Computed values

According to r2SCAN+rVV10, t-Hf0.5Zr0.5O2:Y (P42/nmc) with 6.25% Y on the cation sublattice and 1.56% charge-compensating V_O on the O sublattice (epitaxially strained to the (111) plane of the polar phase at -1% biaxial strain, in its own lowest-energy orientation, single Hf15Zr15Y2O63 SQS) (remark: the tetragonal cell is distorted, and is tetragonal only on average) has a V per cation of 33.42 Å3 and an in-plane film stress, averaged over the two in-plane directions (tensile > 0) of -1.5 GPa.

According to scalar-relativistic MP2, an isolated pair of neutral Zr and Re atoms (lowest electronic state found, relative to the separate atoms) (remark: not checked against measurements; lacks spin-orbit coupling, which matters here; less sure, as one determinant describes the pair poorly) has a two-body interaction energy at 2 Å separation of -3.186 eV.

According to HSE06 on r2SCAN geometries, an added ruthenium atom in amorphous silicon oxycarbide with 9% C and no H (charge state +3, E_F at midgap, averaged over the lowest-energy site of each cell) (remark: not checked against measurements; the glass is a bond-switching model) has a solution energy referenced to the isolated Ru atom of 3.03 eV.

At the HSE06 (partly with r2SCAN force constants) + T-matrix and Boltzmann transport level, a H_{C} center in β-silicon carbide (q = +3, defect density 1×10²⁰ cm⁻³, without phonon-carrier scattering) (remark: the same calculation in r2SCAN missed its lab check on dopants that give free carriers; from a small supercell, whose images affect the defect strongly; rough, as an atom is too loosely held to be harmonic) shows a lattice thermal conductivity κ_L at room temperature in the mass-only approximation for defect scattering of 511 W/(m·K).

According to LAK with a full core hole on r2SCAN geometries, an O atom (neighbours Ga at 1.87 Å (which has 4 O), Zn at 1.92 Å (4 O), In at 2.10 Å (5 O), Zn at 2.31 Å (4 O)) in amorphous In-Ga-Zn oxide (In:Ga:Zn = 3:1:1) (defect-free, quenched sample 3, 1 eV broadening, energy scale calibrated to ZnO's measured peak) (remark: such values missed their lab check; a learned potential made the glass) has a rising-edge energy at 0.25 Mb in the O K-edge absorption spectrum of 532.23 eV, a normalized first moment of the O K-edge XAS spectrum over 528–548 eV of 538.70 eV, an O K-edge XANES peak energy (peak 1 of 3) of 534.8 eV, an absorption peak position E_peak at the O K edge (peak 2 of 3) of 537.4 eV and an O K-edge XAS peak energy E_peak (3rd of 3) of 547.1 eV.

According to B2GP-PLYP-D3(BJ)//ωB97X-D3(BJ), the gas-phase dissociative ionization e⁻ + iPrNH2 → CH3CH(CH2)NH2 + H⁺ + 2 e⁻ (parent molecule: isopropylamine) (remark: this method's mean absolute error is over its lab check's limit) has a thermochemical threshold at 0 K of 17.81 eV.

According to RPBE ΔSCF on r2SCAN+rVV10 geometries, a surface Ti atom (bonded to 8 Si, and to 2 C of the adsorbate; level with the adsorbate-free surface's top heavy atom) beside intact adsorbed thiophene on clean C54-TiSi2(001) slab (at a coverage of 0.64/nm²) (remark: its lab check passed, but had no case like this; the thin slab distorts; the surface is metastable, as it has a lower form; its calibration, in a metal, may not carry over) has a Ti 2p3/2 BE (vs. E_F, one-point calibration to experiment) of 453.80 eV.

At the scalar-relativistic MP2 level, an isolated pair of neutral Ca and Y atoms (lowest electronic state found, classical scattering by the repulsive part of the potential, by centre-of-mass energy) (remark: not checked against measurements; less sure, as one determinant describes the pair poorly) shows a momentum-transfer cross section at 100 eV of 4.33 Å², a momentum-transfer cross section at 300 eV of 2.55 Å² and a momentum-transfer cross section at 1000 eV of 1.28 Å².

At the DFT (r2SCAN) level, Te on Si's site next to interstitial C in diamond cubic Si (space group Fd-3m) (charge +2, C1 symmetry, local vibrational mode: the highest of 5, mainly a stretch of Si-C) shows a harm. freq. of 867 cm-1, a harmonic frequency calculated in the 64-atom host supercell with one k-point of 878 cm-1, a harmonic frequency with ¹³C substituted for ¹²C at the defect C atom of 841 cm-1 and a wavenumber ν̃ in the harmonic approximation (Si-30 replacing one Si-28 atom 1.80 Å away from the defect's C) of 861 cm-1.

According to DFT (LDA), t-HfO2:Mg (P42/nmc) with 3.12% Mg on the cation sublattice and 1.56% charge-compensating V_O on the O sublattice (epitaxially strained to the (001) plane of the polar phase at -2% biaxial strain, in its own lowest-energy orientation, single Hf31MgO63 SQS) (remark: the same calculation in r2SCAN+rVV10 missed its lab check) has an energy relative to the polar orthorhombic Pca2_1 film of 41.7 meV per formula unit.

At the ωB97M-V//ωB97X-D3(BJ) level, the gas-phase dissociative ionization e⁻ + InMe(dmae) → InMe⁺ + dmae + 2 e⁻ (dmae: 2-dimethylaminoethoxo) (remark: not checked against measurements) shows a thermochemical threshold at 0 K of 9.79 eV.

According to DFT (r2SCAN), the F_{O}-F_{O} associate in α-quartz silica (space group P3_221) (in the q = 0 charge state) (remark: such values missed their lab check; the frozen core may make Si's shifts 10 to 20% too large) has an initial-state ΔBE(Si 2p) vs. defect-free crystal (single atom at r = 1.2 Å from defect center) of -0.20 eV, a Si 2p binding energy shift from the defect-free crystal in the initial-state approximation, for one atom 3.1 Å from the defect centre (lower value of 2 site types at this distance) of -0.43 eV, an initial-state Si 2p core-level binding energy shift relative to the pristine crystal for an atom 3.1 Å from the defect center (higher value of 2 inequivalent site types at that distance) of 0.19 eV and an initial-state ΔBE(Si 2p) vs. defect-free crystal (single atom at r = 4.4 Å from defect center) of 0.15 eV.

According to binary-encounter-Bethe (BEB) theory on Hartree-Fock orbitals with an ωB97M-V threshold, gaseous Ta(vinyl)Cl4 (name: tetrachloro(vinyl)tantalum) (remark: not checked against measurements; Hartree-Fock's electronic state may differ from DFT's) has a total electron impact ionisation cross-section at 100 eV of 19.4 Å², a total electron impact ionisation cross-section at 200 eV of 15.3 Å², a total electron impact ionisation cross-section at 500 eV of 8.88 Å² and a total electron impact ionisation cross-section at 1000 eV of 5.36 Å².

At the DFT (r2SCAN) level, cubic copper (space group Fm-3m) (uniaxial strain ⊥ (110), zero transverse strain) (remark: past the first instability in r2SCAN) shows a volumetric strain at a tensile strain of 51% of 51.0 %, a volumetric strain at a tensile strain of 54% of 54.0 %, a volumetric strain at a tensile strain of 57% of 57.0 %, a volumetric strain at a tensile strain of 60% of 60.0 % and a volumetric strain at a tensile strain of 63% of 63.0 %.

According to RPBE//rev-vdW-DF2, CH3C bound to the (001) face of β-Mo2N terminated by both molybdenum and nitrogen (remark: the same calculation in rev-vdW-DF2 missed its lab check) has a ΔE_form (ref. CH4(g) and H2(g)) of 1.80 eV.

At the RPBE level, oxygen at the Σ5 (210)[001] symmetric tilt grain boundary in bcc molybdenum (areal solute density 1/0.89 nm⁻²) (remark: only its sign in r2SCAN was checked against measurements) shows a solute-induced change in the work of separation per solute atom in the Rice-Wang model, solute staying where cleavage leaves it (negative = embrittling) of -1.69 eV.